Computed values

Compound & Space group & Theory & Result \\
\hline
Ta9O21(PO4) & I-4 & HSE06 & calculated least direct gap 4.46 eV; density 7.34 g/cm³ \\
Ba2LaSbO6 & R-3, No. 148 & HSE06 & calculated least direct gap 6.00 eV; density 6.54 g/cm³; energy above competing phases -58 meV/atom \\
SnSbTe2Cl & R3m, No. 160 & HSE06 & calculated least direct gap 1.22 eV \\
Rb2LiGaF6 & P4/mmm, No. 123 & HSE06 & calculated least direct gap 7.47 eV \\
Na3ScBr6 & P21/c, No. 14 & r2SCAN & calculated least direct gap 3.64 eV \\
TlIO3 & R3m, No. 160 & HSE06 & calculated least direct gap 3.67 eV \\
Cs4RbAu2Cl3 & P4/mmm, No. 123 & HSE06 & calculated least direct gap 2.67 eV \\
Cs6WO6 & R-3, No. 148 & HSE06 & calculated least direct gap 3.34 eV \\
Mg2ZnO3 & I4/mmm & HSE06 & calculated least direct gap 5.20 eV; density 4.75 g/cm³; energy above competing phases 42 meV/atom \\
ZrTi2S6 & C2/m, No. 12 & HSE06 & calculated least direct gap 1.25 eV \\
Cs2AgSbI6 & I4/m, No. 87 & HSE06 & calculated least direct gap 2.15 eV \\
NaAcTi2O6 & Amm2, No. 38 & r2SCAN & calculated least direct gap 2.76 eV \\